{"formula": "MoCp2 adsorbed on Si-terminated tetragonal MoSi2(112)", "xc": "rev-vdW-DF2", "remark": "this method missed its lab check", "ΔE_f (vs. Mo(s), CH₄(g), H₂(g)) [eV]": 10.21}
{"formula": "LaAl", "sg": "Cmcm", "case": "r2SCAN structure, axes c < b < a", "xc": "HSE06 + Boltzmann transport with a constant relaxation time", "remark": "the same calculation in r2SCAN missed its lab check on Hall coefficients for a constant mean free path; so anisotropic that a polycrystal's value can lie far from the mean", "low-field ordinary Hall constant at 295 K for a field applied along the a direction (positive if hole-like) [×10⁻¹⁰ m³/C]": -14.6, "low-field Hall coefficient R_0 for H ∥ b at T = 295 K [×10⁻¹⁰ m³/C]": 17.3, "ordinary weak-field Hall coefficient at 295 K with the field along the c axis (negative for electron-like carriers) [×10⁻¹⁰ m³/C]": -18.6, "orientation-averaged normal Hall coefficient at 295 K (low field, negative for n-type conduction) [×10⁻¹⁰ m³/C]": -5.30}
{"formula": "Si at the (101̄3)[12̄10] symmetric tilt grain boundary of hcp Ru", "case": "substituting on the most compressed Ru site, one solute atom per 0.67 nm²", "xc": "DFT (r2SCAN)", "remark": "this method missed its lab check", "energy change on moving the solute from a substitutional site in bulk Ru to the segregation site [eV]": -0.33}
{"formula": "Mo_i in amorphous Si₄O₅N₂", "case": "charge 0, mean over cells' lowest sites", "xc": "DFT (r2SCAN)", "remark": "a learned potential made the glass", "Bader charge of Mo [e]": 0.89, "net spin moment [Bohr magnetons]": 4}